{"formula": "InGaZnO4 in the amorphous phase", "case": "Ga atom (bonded to 4 O; 3.73 Å from the defect) at an O vacancy holding one H (charge -1; as H on metal; the missing O was bonded to 3 In and 1 Ga; nearest metals Ga at 2.0 Å, Ga at 2.2 Å, In at 2.3 Å, In at 2.3 Å and In at 2.9 Å)", "xc": "DFT-r2SCAN", "remark": "such values missed their lab check; a learned potential made the glass; metals trap two of the electrons, and in HSE06 such forms are almost never as stable as charge +1; includes a lasting rearrangement of the glass", "quadrupole coupling C_Q of ⁷¹Ga [MHz]": 16.0, "field-gradient asymmetry η": 0.77}